First-principles data

- wurtzite AlN (P63mc), interstitial Ti: DFT-HSE06 transition level above valence band (+1/0) 4.69 eV, transition level below conduction band (+1/0) 0.91 eV
- zircon-type LuVO4, silicon atom occupying a vanadium lattice site: DFT-HSE06 (remark: further charges may be stable) transition level above valence band (0/-1) 0.94 eV, transition level below conduction band (0/-1) 3.54 eV